formula; case; theory; remark; ⁷¹Ga NMR quadrupolar coupling parameter C_Q [MHz]; quadrupolar asymmetry
amorphous InGaZnO4 of low density (5.53 g/cm³); "Ga atom (bonded to 4 O; 2.51 Å from the defect) at an O vacancy holding two H (charge +2; as one H on metal and a hydroxyl; the missing O was bonded to 1 In and 2 Ga; nearest metals Ga at 1.7 Å, In at 2.2 Å, Ga at 2.5 Å, Zn at 3.0 Å and Ga at 3.5 Å)"; r2SCAN meta-GGA; "such values missed their lab check; a learned potential made the glass"; 18.1; 0.20